Simulation summary

## reactant complex of the gas-phase reaction HfCpCl3 + Si(NH2)(OSiH3)3 → Hf(NHSi(OSiH3)3)CpCl2 + HCl, singlet; second reactant: a molecular model of an amino group on oxide; surface modeled: silicon oxynitride
ωB97X-D3(BJ) results
H-Cl bond distance (bond that forms during the reaction): 2.79 angstrom
Mayer bond order of the H–Cl bond formed in the reaction: 0.00